DFT results

Compound, Case, Method, Remark, "Trap energy E_T − E_V for the +2/+1 transition, referenced to the Si valence band [eV]", "Trap energy E_T − E_V for the +1/0 transition, referenced to the Si valence band [eV]", "Trap energy E_T − E_V for the 0/-1 transition, referenced to the Si valence band [eV]", "Trap energy E_T − E_V for the -1/-2 transition, referenced to the Si valence band [eV]"
Si vacancy near the interface of nitrided SiO2 on Si(110), "Si side of interface 1, 8.4 Å in, site bound to 4 Si", HISS, one site in one model; the same calculation in HSE06 missed its lab check, 0.07, 0.40, 0.96, 1.17